Calculated properties

At the scalar-relativistic r²SCAN level, the isolated neutral Ca–V diatomic system (spin-polarized (unrestricted), lowest state found) shows a mean-square total spin ⟨S²⟩ at a distance of 0.5 Å of 0.75, a mean-square total spin ⟨S²⟩ at a distance of 0.6 Å of 0.75, a mean-square total spin ⟨S²⟩ at a distance of 0.7 Å of 0.75, a mean-square total spin ⟨S²⟩ at a distance of 0.8 Å of 0.75, a mean-square total spin ⟨S²⟩ at a distance of 0.9 Å of 0.76 and a mean-square total spin ⟨S²⟩ at a distance of 1 Å of 3.75.

According to DFT-r2SCAN, vacancy-compensated Sr-doped HfO<sub>2</sub> (monoclinic, P21/c) with 6.25% Sr on cation sites and 3.12% vacancies on O sites (zero stress, one Hf<sub>30</sub>Sr<sub>2</sub>O<sub>62</sub> special quasirandom structure (SQS)) has a mean strain-clamped static permittivity, electronic plus ionic of 18.1, a minimum principal value of the static relative permittivity tensor at fixed strain of 15.5, a middle principal static relative permittivity at fixed strain of 19.0 and a maximum principal value of the clamped static dielectric tensor (constant strain) of 19.6.

According to rev-vdW-DF2, an adlayer of cod on Al-terminated θ-CuAl2(001) (1.46 nm² cell, cod: 1,5-cyclooctadiene) (remark: not checked against measurements; a forced packing, past saturation) has a mean energy of adsorption per adsorbed species at 3.4 nm⁻² (more negative = stronger binding, zero = unbound) of -1.00 eV and a mean energy of adsorption per adsorbed species at 5.5 nm⁻² (more negative = stronger binding, zero = unbound) of 2.01 eV.

At the optB88-vdW//r²SCAN+rVV10 level, the reaction HfCpCl3 → Hf(C5H5)Cl2* + Cl* (HfCpCl3 = trichloro(cyclopentadienyl)hafnium) at a full inhibitor layer of acetic acid (bound by AcOH → C2H3O2* + ½ H2; 7.6 per nm²) on bare Ru(0001) surface (surface cell area 1.57 nm²) (remark: not checked against measurements; from a constrained structure, not a true saddle; the inhibitors move aside, over an unknown barrier) shows a transition-state energy relative to the separated reactants of 4.84 eV, an activation barrier from the adsorbed state of 5.40 eV and an increase in TS energy caused by the inhibitor, relative to the uninhibited surface, each at its best site of 7.13 eV.

At the DFT-PBEsol level, Ag_1 on Pd(100) (remark: the same calculation in r2SCAN+rVV10 missed its lab check on barriers) shows a hopping barrier along the easiest diffusion direction of 0.562 eV.

At the B2GP-PLYP-D3(BJ)//ωB97X-D3(BJ) level, the gas-phase ion-pair formation e⁻ + tBuF → CH3CF(CH2)CH3⁺ (rearranged) + H⁻ + e⁻ (parent molecule: tert-butyl fluoride) (remark: not checked against measurements) shows a 0 K thermochemical threshold energy of 10.71 eV.

At the transition-state theory with Eckart tunneling on ωB97M-V//ωB97X-D3(BJ) level, the reaction TiCl<sub>4</sub>(g) + SiHCl<sub>3</sub>(g) → Ti(SiCl<sub>3</sub>)Cl<sub>3</sub>(g) + HCl(g) (remark: not checked against measurements) shows a log10 of the per-collision reaction probability at 100 °C in the high-pressure limit of -33.3, a log10 of the per-collision reaction probability at 200 °C in the high-pressure limit of -27.2, a log10 of the per-collision reaction probability at 300 °C in the high-pressure limit of -23.3 and a log10 of the per-collision reaction probability at 400 °C in the high-pressure limit of -20.4.

At the HSE06 on r²SCAN+rVV10 geometries level, polar orthorhombic (Pca21) Hf0.5Zr0.5O2 with Ge on 6.25% of the cation sites ((001) film at -2% biaxial strain, one quasi-random Hf15Zr15Ge2O64 cell, uniform polarization reversal with oxygen crossing the cation planes, through Pbcm) shows a calculated band gap (at the transition state) of 5.33 eV.

According to PBE0-D3(BJ)//ωB97X-D3(BJ), the gas-phase dissociative ionization e⁻ + GaCl2(NEt2) → GaCl2 + NEt2⁺ (rearranged) + 2 e⁻ (remark: not checked against measurements) has a 0 K thermochemical threshold energy of 8.15 eV.

According to DFT-HSE06, interstitial O (O<sub>i</sub>) in cubic Y<sub>2</sub>O<sub>3</sub> (lowest-energy configuration for each charge state) (remark: not checked against measurements) has a relaxation volume for q = -2, E<sub>F</sub> at the VBM of 11.2 Å^3, a defect relaxation volume in charge state -2 at E<sub>F</sub> = E<sub>CBM</sub> of 1.9 Å^3, a change in formation energy per unit tensile biaxial strain in the (001) plane for charge state -2 with the Fermi level at the valence band maximum of -106 meV/%, a lowest slope of formation energy vs. tensile strain among defect orientations, uniaxial stress along [110], charge -2, Fermi level at the valence band maximum of -55 meV/% and a maximum strain derivative of the defect formation energy over orientations, uniaxial tension along [110], charge state -2, Fermi level at the VBM of -30 meV/%.

According to r²SCAN+rVV10, MgCp2 adsorbed on bare monoclinic HfO2(-111) (associative (non-dissociative) adsorption at 0.76 nm⁻²) (remark: partly dissociated, with a bond stretched by over 18%) has an adsorbate charge state from Bader charge analysis (net charge, electron gain negative) of 0.26 e and an adsorption-induced change in vacuum level, ΔE<sub>vac</sub> of -0.18 eV.

According to DFT-r2SCAN, an Si atom dissolved interstitially in amorphous TiSi (atom relaxed after insertion at the largest voids, unweighted mean over sites) (remark: not checked against measurements; a learned potential made the glass) has a solution energy with bulk silicon as the reference state of 0.38 eV.

At the CCSD(T)//ωB97X-D3(BJ) level, the gas-phase protolysis Zn(CH3)2 + N2H4 → Zn(NH2NH)(CH3) + CH4 shows a heat of reaction ΔH at 298 K of -34.5 kJ/mol.

According to r²SCAN + defect scattering theory, an O interstitial (O<sub>i</sub>) in Cu<sub>2</sub>Al<sub>3</sub> [P-3m1] (remark: not checked against measurements) has a direction-averaged residual resistivity per atomic percent in the dilute limit of 20.2 μΩ cm per at.%, an a-axis residual resistivity per atomic percent in the dilute limit of 18.5 μΩ cm per at.% and a Δρ<sub>0</sub>,c per at.% in the dilute limit of 23.6 μΩ cm per at.%.

At the DFT-HSE06 level, Mn substituting for Si (Mn<sub>Si</sub>) in zincblende Si<sub>0.5</sub>Ge<sub>0.5</sub> (ordered alloy, total magnetic moment 4 μB for q = -1 and 5 μB for q = -2) (remark: such values missed their lab check) shows a spectral width of the emission at T = 0 K (e⁻ capture, initial q = -1) of 0.09 eV.

At the DFT-PBEsol level, YAu<sub>2</sub>Si<sub>2</sub> [I4/mmm] (remark: not checked against measurements) shows a (ρ₀λ)_a, constant mean free path of 17.6 ×10⁻¹⁶ Ω m², a resistivity–mean free path product for transport along c, constant-λ approximation of 14.8 ×10⁻¹⁶ Ω m² and a (ρ₀λ)_avg, average over transport directions, constant mean free path of 16.5 ×10⁻¹⁶ Ω m².

According to rev-vdW-DF2, solid Ba(C2H12B2N)2(dme) (C2H12B2N has SMILES [BH3-][N+]([BH3-])(C)C) (molecules joined by long bonds, space group P21/c, 4 formula units per primitive cell) (remark: this method missed its lab check on differences between like compounds; this functional's sublimation energies depend on the pseudopotentials) has a sublimation energy excluding zero-point and thermal contributions of 189.5 kJ/mol, an estimated sublimation enthalpy ΔH<sub>sub</sub> at 298 K (static ΔE<sub>sub</sub> − 2RT) of 184.6 kJ/mol, a static sublimation energy without molecular relaxation of 240.6 kJ/mol and a single-molecule energy change on optimisation in vacuo from the solid-state geometry of -51.1 kJ/mol.

At the DFT-r2SCAN level, an O atom (bonded to 1 In and 3 Zn; 3.68 Å from the defect) at interstitial H (charge +1; as a hydroxyl; nearest metals Zn at 2.4 Å, Zn at 2.6 Å, Zn at 2.6 Å, In at 2.7 Å and Zn at 2.8 Å) in indium zinc oxide (amorphous, 1 In per 2 Zn) (remark: not checked against measurements; a learned potential made the glass; without the cell's charged background, about 0.2 eV higher per unit of positive charge; with the core hole its sign may differ) shows an O 1s XPS binding energy shift (initial-state approximation) referenced to the mean of all O sites in the defect-free film of -0.28 eV and an O 1s BE shift (initial state only, same atom, defective minus pristine) of 0.00 eV.

According to ωB97M-V/SMD//B3LYP-D4, the aqueous cleavage of the Si-O bond of Si(OH)-O at a bridgehead of the cage Si(OSiH2O)3SiH (a cluster model of SiO2) by HF with H3O⁺ (3 additional explicit water molecules, 1 M preassociated etchant, associative pathway) (remark: this method missed its lab check) has a ΔG<sub>RC</sub> relative to isolated reactants (T = 25 °C) of 34.5 kJ/mol, a G<sub>rel</sub> of the Si–F bond-forming, H-transfer transition state TS1 (25 °C, zero at separated reactants) of 69.9 kJ/mol, a free energy of the adduct intermediate relative to the isolated reactants at 25 °C of 52.4 kJ/mol, a Gibbs energy of the Si–O cleavage/H-transfer transition state TS2 at 25 °C relative to the reactants at infinite separation of 53.0 kJ/mol and a free energy of the product complex with respect to the isolated reactants at 25 °C of 5.3 kJ/mol.

According to r²SCAN ΔSCF on r²SCAN+rVV10 geometries, a C atom (in C4H10AlO; bonded to 3 H and C; one of 2 alike) of the adsorbed product of the step Si-H* + AlMe2(OiPr) → Si-AlMe(OiPr)* + CH4 on Si(100)-(2×1), with one H on each dimer atom (coverage 0.85 per nm²) (remark: not checked against measurements; the product may have lower forms) has a C 1s XPS chemical shift vs. C bonded to 3 H and one C in gaseous Me2Al(OiPr) of -0.99 eV, an initial-state part of the C 1s shift (relative to C bonded to 3 H and C in gaseous AlMe2(OiPr)) of 0.17 eV and a final-state (screening) part of the C 1s shift (relative to C bonded to 3 H and C in gaseous AlMe2(OiPr)) of -1.16 eV.

According to r²SCAN+rVV10//rev-vdW-DF2, the reaction AlCpCl2* → AlCl2* + (Cp)* on Al-terminated γ-TiAl(110) (remark: this method puts whole depositions too far uphill; the slab's lower magnetic state isn't used) has a reaction energy E<sub>rxn</sub>, non-interacting separate adsorbates of 0.21 eV.

According to LAK on r²SCAN geometries, an In atom (bonded to 6 O; 3.70 Å from the defect) at an O vacancy holding two H (charge +2; as one H on metal and a hydroxyl; the missing O was bonded to 2 In, 1 Ga and 1 Zn; nearest metals Ga at 1.7 Å, Zn at 2.2 Å, In at 2.3 Å, In at 2.3 Å and In at 3.7 Å) in amorphous phase of InGaZnO<sub>4</sub> (270 K/ps quench) (remark: such values missed their lab check, which had only other elements; a learned potential made the glass) has a ¹¹⁵In quadrupolar coupling constant C_Q of 189 MHz.

According to DFT-r2SCAN, P substituting for Si (P<sub>Si</sub>) in hafnon (HfSiO<sub>4</sub>) (N↑ − N↓ equivalent to 1 μB at q = -4 and 0 μB at q = -5) (remark: it has rearranged away from the named sites; one charge is never the lowest (negative U); an unsure charge correction) has a generalised configuration coordinate offset ΔQ between the -4 and -5 charge states of 6.08 amu^½ Å and a largest single-atom relaxation between charge states -4 and -5 of 0.69 Å.

At the DD-r²SCAN level, a zirconium–oxygen divacancy (Va<sub>Zr</sub>–Va<sub>O</sub>) in ordered Hf<sub>0.5</sub>Zr<sub>0.5</sub>O<sub>2</sub> [Pc] (atomically ordered alloy, global-minimum geometry for each charge state q) (remark: the supercell may bias an open shell's anisotropy; not checked against measurements) shows a lowest eigenvalue of the elastic dipole tensor in charge state -3, with the Fermi level at the VBM (positive for lattice expansion) of 0.5 eV, an intermediate principal value of the elastic dipole tensor (positive = expansive) for charge state -3, Fermi level at the VBM of 12.4 eV and a largest eigenvalue of the defect force-dipole tensor at charge -3, with the Fermi level at the valence band edge (positive when the defect expands the lattice) of 15.3 eV.

According to rev-vdW-DF2, Mo(N(CH<sub>3</sub>)<sub>2</sub>)3* on Si-terminated Mo<sub>5</sub>Si<sub>3</sub>(110) (remark: this method missed its lab check) has a formation energy relative to Mo(s), CH<sub>4</sub>(g), NH<sub>3</sub>(g) and H<sub>2</sub>(g) of 4.53 eV.

According to rev-vdW-DF2//r²SCAN+rVV10, the etch step (*O)3TiF + H2O(g) → (*O)2TiF(OH)···*OH (H2O adding across the Ti-O back bond; Ti in place of the reacting Si atom) on α-cristobalite SiO<sub>2</sub>(101) at a single-silanol coverage of 4.9 groups/nm² (cell area 1.63 nm²) (remark: r2SCAN+rVV10 missed its lab check on barriers) has an activation energy from the adsorbed state of 0.67 eV, a transition-state energy relative to the separated reactants of 0.07 eV and an activation energy of the reverse reaction of 0.14 eV.

According to harmonic transition-state theory on r²SCAN+rVV10//rev-vdW-DF2, Ta(CH<sub>3</sub>CH(CH<sub>2</sub>)CH<sub>3</sub>)I4* → Ta(CH<sub>3</sub>C(CH<sub>2</sub>)CH<sub>3</sub>)I4* + H* on the Al-terminated Al<sub>3</sub>Ta(110) surface (remark: the same calculation in rev-vdW-DF2 missed its lab check on barriers) has a log10 of the rate constant of the forward reaction in s⁻¹ at 200 °C of 1.9, a log10 of the rate constant of the forward reaction in s⁻¹ at 300 °C of 3.9, a log10 of the rate constant of the forward reaction in s⁻¹ at 400 °C of 5.3 and a lg(k<sub>rev</sub>/s⁻¹) at 300 °C, site-normalised, unit coverages of 8.3.

According to rev-vdW-DF2, the reaction Mo(N(CH3)2)4* + H* → Mo(N(CH3)2)3* + HN(CH3)2* on Mo(321) (remark: this method puts whole depositions too far uphill) has a reaction energy E<sub>rxn</sub>, non-interacting separate adsorbates of -1.05 eV.

According to DFT-r2SCAN, the Σ33 (225)[1-10] symmetric tilt grain boundary in fcc Cu (remark: not checked against measurements) has an ideal brittle fracture energy of the perfect lattice on the GB planes of 3.68 J/m^2.

At the DFT-r2SCAN level, the H–Sc complex (H<sub>i</sub>–Sc<sub>Ga</sub>) in GaN (charge -1, Cs symmetry, local vibrational mode: the highest of 4, mainly a stretch of Sc-H) shows a H→D isotope shift of the defect's harmonic vibrational frequency of -467.2 cm⁻¹ and a ratio of harmonic wavenumbers before and after replacing the H atom in the defect with deuterium of 1.398.

According to HSE06 (partly with r²SCAN force constants) + T-matrix and Boltzmann transport, In substituting for C (In<sub>C</sub>) in 4H-SiC (polytype 4H, site C_h, q = -1, carrier scattering excluded, direction-averaged) (remark: the same calculation in r2SCAN missed its lab check on dopants that give free carriers; the defect's scattering is probably a little low; from a small supercell, whose images affect the defect strongly) has a phonon thermal conductivity at 300 K and a defect density of 1 × 10¹⁷ cm⁻³ of 465 W/(m·K), a 300 K lattice thermal conductivity at a defect density of 1E18 cm-3 of 430 W/(m·K), a κ<sub>lat</sub>(300 K) at a defect concentration of 1×10¹⁹ cm⁻³ of 320 W/(m·K) and a k<sub>ph</sub> (300 K, defect conc. 1e20 cm⁻³) of 144 W/(m·K).

At the PBEsol on r²SCAN+rVV10 geometries level, Be-alloyed rock-salt MgO containing 2 Be in place of Mg per 16 formula units (epitaxial (001) film, in-plane biaxial strain of -2%, single quasirandom supercell with P1 symmetry, a ≤ b in pseudocubic notation) (remark: this method missed its lab check) shows an optical dielectric constant ε<sub>opt</sub> (E ∥ a) of 3.14, a high-frequency relative permittivity ε<sub>∞</sub> in the b direction of 3.17 and a cc component of the high-frequency dielectric tensor ε<sub>∞</sub> of 3.20.